At the DFT-r2SCAN level, the (103) facet of PrMoN2 (Pnma) shows an O adsorption energy (r2SCAN) of -2.26 eV, a N adsorption energy (r2SCAN) of -1.72 eV and a difference in adsorption energies (N minus O) at the r²SCAN level of 0.541 eV. At the DFT-r2SCAN level, the (110) facet of Hf2Pt3Zn (P4mm) shows an O adsorption energy (r2SCAN) of -0.52 eV, a C adsorption energy (r2SCAN) of 2.91 eV and a difference in adsorption energies (C minus O) at the r²SCAN level of 3.429 eV.